1. YAsTe in Pnma: G0W0 with spin-orbit coupling calculated band gap 0.53 eV
2. Ge2Se in Cmcm: r2SCAN+D4 calculated band gap 0.00 eV
3. C4N6 in Cmce, orthorhombic: DFT-HSE06 calculated band gap 3.23 eV
4. n = 3 Ruddlesden-Popper Ti3Ca4O10: DFT-HSE06 calculated band gap 4.06 eV